First-principles data

Task: estimate the transition-state theory on r2SCAN+rVV10 result for the reaction [C4H9S]* + HfCp2Me2 → Me* + [C4H9S]Hf(C5H5)2Me (HfCp2Me2 = bis(cyclopentadienyl)dimethylhafnium) at a full inhibitor layer of butanethiol (bound by BuSH + OH* → C4H9S* + H2O; 3.3 per nm²), less one molecule per cell, on a-HfO$_{2}$ slab with 6.7 surface OH per nm² (1.19 nm² cell, gas at 10 Pa) (remark: not checked against measurements; an unconfirmed saddle; one patch of a glass that a learned potential made; with estimated vibrations).
Answer: log10 of the rate constant from the adsorbed state in s⁻¹ at 250 °C 0.3

Task: estimate the transition-state theory on optB88-vdW//r2SCAN+rVV10 result for the reaction MoCl5 → MoCl4* + Cl* at a full inhibitor layer of butanethiol (bound by BuSH → C4H9S* + ½ H2; 5.9 per nm²) on bare Cu(100) (1.01 nm² cell, gas at 10 Pa) (remark: not checked against measurements; an unconfirmed saddle; each molecule is taken to wait as the bound ion; the adsorbed precursor is ionized, so this holds only at about one per cell; with estimated vibrations).
Answer: log10 of the rate constant from the adsorbed state in s⁻¹ at 400 °C -2.8